{"formula": "L10 NbIr(101) surface", "case": "slab thickness = 11.4 Å", "xc": "r2SCAN+SOC", "calculated band gap [eV]": 0.0, "experiment": "bulk NbIr (phase not stated): band gap = 0 eV (a metal, no gap)"}
{"formula": "Zr3Au2Al", "sg": "Fd-3m", "xc": "r²SCAN", "lattice parameter a [Å]": 12.36, "experiment": "a = 12.27 Å (Ti2Ni type, sample almost single phase, X-ray powder diffraction)"}
{"formula": "Ta3WS6Se2", "sg": "Imm2", "xc": "r2SCAN+D3(BJ)-ATM+SOC", "DOS within ~0.4 eV of E_F [states/eV per atom]": 0.470}
{"formula": "BaNbP2O8", "sg": "C2/m", "case": "O-site Cl (site 2 of 3), 1 out of 24", "xc": "r2SCAN+D3(BJ)", "substitution energy E_sub [eV]": 3.8}
{"formula": "Pt2Pd3", "sg": "I4/mmm", "case": "neutral Pd-site vacancy (next to 8 Pd and 4 Pt), 25-atom supercell, Pd-rich conditions", "xc": "MACE-MPA-0 (machine-learned potential)", "formation energy E_f [eV]": 1.2}
{"formula": "Hf2ZrS4Te2", "sg": "P3m1", "case": "neutral Hf-on-Zr antisite defect, 36-atom supercell, elemental reference states", "xc": "SOGGA", "remark": "doubtful: it includes the strain energy of another functional's geometry", "formation energy E_f [eV]": 0.1}
{"formula": "PtCu2Al2(11-20) surface", "sg": "P3m1", "case": "slab thickness = 6.1 Å", "xc": "GGA-PBEsol", "E_surf [J/m2]": 1.5}
{"formula": "Be4FeRu3Si4", "sg": "Imm2", "xc": "SevenNet-0 (machine-learned potential)", "isotropic aggregate V_S [km s⁻¹]": 3.038, "θ_D from elastic constants [K]": 455.4}
{"formula": "Y4ScAs5", "sg": "I4/m", "case": "Sc-site Hf, 1 out of 4", "xc": "GGA-PBEsol", "DOS within ~0.4 eV of E_F [states/eV per atom]": 0.142}
{"formula": "PdAu6Sn", "sg": "P-6m2", "case": "neutral Pd-on-Au antisite defect (site 2 of 2), supercell size: 24 atoms", "xc": "AM05", "DOS within ~0.4 eV of E_F [states/eV per atom]": 0.349}
{"formula": "MoCr", "sg": "Cmmm", "case": "(010) surface, 6.4 Å film", "xc": "PBEsol+SOC", "remark": "doubtful", "E_surf [J/m2]": 3.1}
{"formula": "La2Ni2SbP", "sg": "P-6m2", "case": "Ni-site Pt (next to 3 Sb), 1 out of 8", "xc": "PBEsol+DMFT", "largest local d moment surviving at long times in the paramagnet [μB]": 0.055, "instantaneous d-shell moment (maximum over sites) [μB]": 0.998}
{"formula": "MoWVReS8", "sg": "Cm", "xc": "r2SCAN+rVV10", "remark": "doubtful: it includes the strain energy of another functional's geometry", "formation energy [eV/atom]": -1.0}
{"formula": "Rb5CuSb2", "sg": "R-3m", "xc": "r²SCAN", "B_0 [GPa]": 16}
{"formula": "Ga5PAs3Sb", "sg": "Imm2", "xc": "HSE03", "calculated band gap [eV]": 1.0}
{"formula": "NbW3S4Se4", "sg": "P-6m2", "case": "neutral Se-site vacancy (site 1 of 2), 36-atom supercell, elemental reference states", "xc": "r2SCAN+rVV10", "formation energy E_f [eV]": 3.1}